First-principles data

cadmium(II) chloride (space group R-3m), two-dimensional (2D) nanosheet, 5L
functional: SevenNet-l3i5+D3(BJ) (machine-learned potential)
cleavage energy: 0.20 J/m2

MoWS3Se (space group Cm), two-dimensional (2D) nanosheet, 1-layer-thick film
functional: MACE-MPA-0+D3(BJ) (machine-learned potential)
cleavage energy: 0.51 J/m2

tin(II) sulfide (space group Cmc21), two-dimensional (2D) nanosheet, 2L
functional: r²SCAN+rVV10
cleavage energy: 0.51 J/m2

BiCuSeTe (space group R-3m), two-dimensional (2D) nanosheet, 1-layer-thick film
functional: HSE06+D3
cleavage energy: 0.22 J/m2

GaSF (space group Pnnm), two-dimensional (2D) nanosheet, 3L
functional: PET-OMat-S+D3(BJ) (machine-learned potential)
cleavage energy: 0.37 J/m2

MnSeF (space group P3m1), two-dimensional (2D) nanosheet, 2L
functional: r²SCAN+rVV10
cleavage energy: 0.31 J/m2

CuAs2Se (space group P3m1), sheet, 2 layers
functional: rVV10
cleavage energy: 0.85 J/m2

MoNbS3Se (space group Cm), two-dimensional (2D) nanosheet, 1-layer-thick film
functional: rVV10
cleavage energy: 0.47 J/m2